adsorbate-free W (110) facet, surface W atom (bonded to 10 W, and to In of the adsorbate; level with the adsorbate-free surface's top heavy atom; one of 4 alike) beside reacted InMe3 (split into CH3In (on W) and 2 × CH3 (on W)), coverage 0.88 per nm² / r²SCAN+rVV10 (remark: other products may be lower) / shortest W–W bond length: 2.66 Å / longest W-W bond distance: 3.25 Å / tungsten–indium bond distance to the adsorbate: 2.82 Å